Calculated properties

1. Si substituting for Ta at the (11-21) twin boundary in WC-type TaN, one solute atom per 0.66 nm²: RPBE (remark: not checked against measurements) change in ideal work of separation per segregant atom, Rice-Wang thermodynamic model, segregant at its most favourable site on either fracture surface (negative if embrittling) -2.46 eV
2. wurtzite GaN (P63mc), Mg on Ga's site next to interstitial F, charge 0, Cs symmetry, local vibrational mode: the 5th highest of 6, in a phonon gap: r²SCAN (remark: its lab check passed, but had no case like this) ²⁴Mg → ²⁶Mg isotope shift of the harmonic frequency (defect Mg atom substituted) -5.6 cm⁻¹
3. indium zinc oxide (amorphous, 1 In per 2 Zn), O atom (bonded to 2 In and 3 Zn; 3.25 Å from the defect) at an O vacancy holding one H (charge +1; as H on metal; the missing O was bonded to 4 Zn; nearest metals Zn at 1.9 Å, Zn at 1.9 Å, Zn at 2.4 Å, Zn at 3.1 Å and Zn at 3.2 Å): r²SCAN (remark: such values missed their lab check; a learned potential made the glass) ¹⁷O NMR quadrupolar coupling parameter C_Q -2.13 MHz, asymmetry η_Q of the quadrupole coupling tensor 0.84
4. aqueous-phase reaction of HF2⁻ with Si(SiH3)F2-SiH3 (Si cluster model) that breaks the Si-Si bond, 6 additional explicit H₂O, etchant at 1 mol L⁻¹, associative reaction path: LC-ωPBE-D3(BJ)/SMD//B3LYP-D4 (remark: this method missed its lab check; rough, as its top isn't a saddle; B3LYP-D4 and ωB97M-V disagree, so the saddle may be misplaced) overall free-energy barrier ΔG‡ (25 °C, largest climb from the reactants or any earlier minimum) 65.9 kJ/mol, log10 of the Eyring rate constant per bond (s⁻¹) at 25 °C and 1 M etchant 1.2
5. O/Ir(111) at θ = 1/4 ML, fcc hollow sites, (2×2), band of the bend of CH bonded to two C, Ir and Pt (mixed with the bend of CH bonded to two C and Pt; C-C stretch of CH bonded to two C and Pt; the 2nd highest in wavenumber of 4 such; one mode per cell) at the reacting site after the step Pt(MeCp)Me3 → C9H15Pt* + H* (Pt(MeCp)Me3 dissociates at a C-H bond of the ring's methyl), A_cell = 1.0 nm²: r²SCAN+rVV10 (remark: not checked against measurements; the product may have lower forms) infrared intensity per cell for polarization perpendicular to the surface 0.1 km/mol
6. RuF5 + AlCl2 → RuF4 + AlCl2F reaction with all species adsorbed on Al/Ru-terminated RuAl(110): harmonic transition-state theory on r²SCAN+rVV10//rev-vdW-DF2 (remark: the same calculation in rev-vdW-DF2 missed its lab check on barriers; the energy of spin polarization is rev-vdW-DF2's; the slab's lower magnetic state isn't used) log10 of the backward rate constant in site⁻¹ s⁻¹ at 300 °C and unit coverages -5.6
7. In-doped zinc-blende Zn0.67Mg0.33O (4.17% of cation sites) with 2.08% compensating cation vacancies, σ = 0, single SQS configuration, Zn29Mg16In2O48: r²SCAN+rVV10 (remark: not checked against measurements) lattice parameter a 4.563 angstrom
8. gallium zinc oxide (amorphous, 1 Ga per 5 Zn), O atom (bonded to 1 Ga and 2 Zn; 2.88 Å from the defect) at interstitial H (charge -1; as H on metal; nearest metals Zn at 1.6 Å, Zn at 1.7 Å, Zn at 3.1 Å, Zn at 3.5 Å and Ga at 3.5 Å): HSE06 on r²SCAN geometries (remark: such values missed their lab check; a learned potential made the glass; usually not the lowest form at this charge; includes a lasting rearrangement of the glass) ¹⁷O NMR quadrupolar coupling parameter C_Q 5.72 MHz
9. rupture of the Si–N linkage upon HF2⁻ attack on Si(NH2)3–NH2 (a molecular model of silicon nitride) in aqueous media, 6 additional explicit H₂O, etchant at 1 mol L⁻¹, associative reaction path: ωB97M-V/SMD//B3LYP-D4 (remark: this method missed its lab check) reactant complex (RC) electronic energy relative to infinitely separated reactants -63.5 kJ/mol, relative electronic energy of TS1 (Si–F bond forming, separated reactants = 0) -49.9 kJ/mol, adduct-intermediate electronic energy measured from the reactants at infinite separation -107.7 kJ/mol, relative electronic energy of TS2 (Si-N scission, separated reactants as zero) -66.1 kJ/mol, product complex (PC) electronic energy relative to infinitely separated reactants -111.5 kJ/mol
10. gaseous HfCp(OMe)2, name: (cyclopentadienyl)dimethoxohafnium: binary-encounter-Bethe (BEB) theory on G0W0 levels//ωB97X-D3(BJ) (remark: not checked against measurements) maximum total electron-impact ionization cross section 27.4 Å², electron energy at the peak of the ionisation cross section 73 eV
11. an O dangling bond (backed by two Al) near the interface of amorphous Al2O3 on monolayer MoS2, 1.6 Å into the amorphous Al2O3 from interface 1, total charge 0, reaction: O-H + H′2 → O-H′ + HH′: HISS (remark: one path at one site in one model; an end point may not be fully relaxed; the path dips below its start; not checked against measurements) E_IS − [E(neutral passivated site) + E(H2, gas)] 0.02 eV
12. adsorbed H2 on NiAl(110) (mixed Al/Ni termination, I precoverage 7.5 nm⁻²), lateral cell area: 0.94 nm²: RPBE//rev-vdW-DF2 (remark: a rough estimate, and no saddle) adlayer penetration energy, referenced to the gas-phase molecule 1.13 eV